Q: What does r2SCAN+rVV10 give for an isolated slab with 3 metal-atom layers built from bulk P42/nmc ZrO2 in the (101) orientation (4 O removed from each face of the 45 Å² slab cell with 2 F added for each one, indexed using cell edges of 3.6, 3.6 and 5.2 Å) (remark: not checked against measurements; it may have no barrier to the lower form; only metastable)?
A: The eff. coordination no., cation layer 1 from the surface, avg. of both faces is 6.3 and the eff. coordination no., cation layer 2 from the surface, avg. of both faces is 7.1.

Task: estimate the r2SCAN+rVV10 result for a free-standing cubic (P-43m) HfO2(111) slab with 5 cation layers (at -3% biaxial strain, bare, held to its symmetry) (remark: not checked against measurements; keeps its phase only while its symmetry is held).
Answer: effective coordination number (ECN) in cation layer 1, counting from the positively polarised face 6.7, effective coordination number (ECN) in cation layer 2, counting from the positively polarised face 7.3, effective coordination number (ECN) in cation layer 3, counting from the positively polarised face 7.2, effective coordination number (ECN) in cation layer 4, counting from the positively polarised face 7.4 and effective coordination number (ECN) in cation layer 5, counting from the positively polarised face 6.7

Q: What does r2SCAN+rVV10 give for a Pca2_1 Hf0.5Zr0.5O2 (010) slab in vacuum (6 cation layers) (peroxide-forming O adatoms at a coverage of 2 per 27 Å² on each side, polar axis along [001], Hf and Zr on alternating planes) (remark: not checked against measurements)?
A: The eff. coordination no., cation layer 1 from the surface, avg. of both faces is 6.5, the eff. coordination no., cation layer 2 from the surface, avg. of both faces is 6.7 and the eff. coordination no., cation layer 3 from the surface, avg. of both faces is 6.8.